Computed values

Calculations on interstitial B in Ca2Pd12AgTl (space group Cmme) with BEEF-vdW yield an E_bind (single B interstitial) of 1.79 eV, a volume change on inserting one B atom of 7.6 Å3 and a change in total magnetic moment of the cell on adding one B atom of 0.00 μB.